DFT results

[r2SCAN+rVV10] ferroelectric orthorhombic (Pca2_1) Hf0.5Zr0.5O2(111) sandwiched between short-circuited Ir(111) electrodes, 6 cation planes thick, ordered alloy, fcc Ir strained to fit the film, abrupt single-domain model, polarization counted from cubic fluorite, with 1/2 N added for each outermost cation at its top interface, polarized away from the top interface, at the interface that the polarization points away from (remark: not checked against measurements): max. height of film O above the film's terminating cation layer = 1.29 Å